DFT results

Pb12Bi2Se15 in I4/m, #87, carriers: electrons
functional: HSE06 with spin-orbit coupling where it matters, at 300 K
electron density-of-states effective mass (HSE06): 0.55 m0

HgSnF6 in R-3, #148
functional: HSE
electron density-of-states effective mass (HSE06): 0.52 m0
n-type Fermi surface complexity factor N_v*K* from HSE06: 1
HSE06 electron effective mass along the lightest direction: 0.48 m0
m_e* (HSE06, heaviest direction): 0.56 m0
assured electron Fermi-surface complexity factor N_v*K* at the HSE06 level: 1
assured electron DOS mass m_de calculated with the HSE06 hybrid functional: 0.52 m0

GeS in P21/m, carriers: electrons
functional: HSE06 with spin-orbit coupling where it matters, at 300 K
electron density-of-states effective mass (HSE06): 0.30 m0

spinel magnesium indium sulfide, carriers: electrons
functional: HSE06 with spin-orbit coupling where it matters, at 300 K
electron density-of-states effective mass (HSE06): 0.69 m0

AlGeS in R-3m
functional: HSE06 with spin-orbit coupling where it matters, at 300 K
electron density-of-states effective mass (HSE06): 1.89 m0

InSiPS in Pmn21
functional: HSE06 with spin-orbit coupling where it matters, at 300 K
electron density-of-states effective mass (HSE06): 0.71 m0

ordered In0.5Ga0.5S in P63mc, #186
functional: HSE06 with spin-orbit coupling where it matters, at 300 K
electron density-of-states effective mass (HSE06): 0.21 m0

TmGaF6 in Fm-3m, #225
functional: HSE06 with spin-orbit coupling where it matters, at 300 K
remark: without spin-orbit coupling
electron density-of-states effective mass (HSE06): 0.57 m0

LiCu2Si3P3S3 in P31m, #157, carriers: electrons
functional: HSE06 with spin-orbit coupling where it matters, at 300 K
electron density-of-states effective mass (HSE06): 2.12 m0

ZnSi2As2 in I41/amd, #141
functional: HSE06 with spin-orbit coupling where it matters, at 300 K
electron density-of-states effective mass (HSE06): 0.12 m0

Cd3Te2S in P31m, #157, carriers: both
functional: HSE06 with spin-orbit coupling where it matters, at 300 K
electron density-of-states effective mass (HSE06): 0.13 m0
HSE06 density-of-states hole mass m_dh: 0.50 m0

Y2ZnGaGeAsO2 in R3m
functional: HSE06 with spin-orbit coupling where it matters, at 300 K
electron density-of-states effective mass (HSE06): 2.13 m0

Zr3OS5 in Cm, #8
functional: HSE06 with spin-orbit coupling where it matters, at 300 K
electron density-of-states effective mass (HSE06): 1.39 m0

Ba3Si4P6 in P21/m, #11
functional: HSE06 with spin-orbit coupling where it matters, at 300 K
electron density-of-states effective mass (HSE06): 0.67 m0

Li2SiAs2 in Fdd2, #43, carriers: both
functional: HSE06 with spin-orbit coupling where it matters, at 300 K
electron density-of-states effective mass (HSE06): 1.10 m0
HSE06 density-of-states hole mass m_dh: 0.58 m0

HfSe2S in P21/m, #11, carriers: both
functional: HSE06 with spin-orbit coupling where it matters, at 300 K
electron density-of-states effective mass (HSE06): 1.00 m0
HSE06 density-of-states hole mass m_dh: 2.79 m0